| crystal | case | method | calculated pre-reaction bandgap of the thin slab with surface states included [eV] | E_HOMO (slab, vs. vacuum, before reaction) [eV] | E_LUMO of the slab vs. vacuum (before the step) [eV] | calculated final-state band gap Eg of the thin slab (with surface states, without any gas-phase product) [eV] | slab HOMO energy vs. vacuum after reaction (any gas-phase product removed) [eV] | vacuum-aligned lowest empty level of the slab after reaction and purge of any gaseous product [eV] |
|---|---|---|---|---|---|---|---|---|
| α-cristobalite SiO2(101) with a single-silanol density of 4.9 nm⁻² | reaction O-SiH(NMe2)2* + OH → O-SiH(NMe2)(NMeCH2)* + H2O (hydrogen abstraction by a radical; following O-H* + SiH(NMe2)3 → O-SiH(NMe2)2* + HNMe2; the grafted Si is bonded to one O of the surface), 1.63 nm² supercell | HSE06-D3(BJ)//r2SCAN+rVV10 | 5.27 | -6.13 | -0.86 | 2.98 | -4.12 | -1.14 |